Simulation summary

At the HSE06 level, HgNa$_{2}$S$_{2}$SnTe$_{2}$ (Fmm2) shows a computed lowest direct band-gap energy E$_{dir}$ of 0.972 eV.
At the r2SCAN level, La$_{2}$S$_{7}$Zr$_{2}$ (Fd$\bar{3}$m) shows a computed lowest direct band-gap energy E$_{dir}$ of 1.773 eV.
At the HSE06 level, ordered Ge$_{0.5}$Sn$_{0.25}$Si$_{0.25}$O$_{2}$ (Pmmm) (-1% uniaxial strain along [001]) shows a computed lowest direct band-gap energy E$_{dir}$ of 3.650 eV.
According to evGW@r²SCAN, C$_{10}$H$_{12}$N$_{2}$ (Cc) (at 1.5 GPa) has a computed lowest direct band-gap energy E$_{dir}$ of 5.604 eV.